Calculated properties

Compound, System, Theory, Remark, Height of the departing fragment above its starting position at 150.21 fs [Å], Height of the departing fragment above its starting position at 192.12 fs [Å]
"initially bare amorphous InGaZnO4, then modified (O replaced by 2 F: 3.4 per nm²)", "recoil ejection of ZnF from the surface, kick along the outward normal to the group ZnF as a whole with ligands that it shared with its neighbours, which has 2 Zn-O, 2 Zn-F and 1 F-Ga bonds to the surface and whose Zn lies 1.20 Å below the highest atom, 1.16 nm² cell at 0 K, one trajectory after a recoil of 7.585 eV, the departing fragment being the kicked atoms with any ligands that hung on them, less any that have broken away", r2SCAN molecular dynamics, "may be off, as the trajectory didn't conserve energy well; a learned potential made the glass", 3.51, 4.01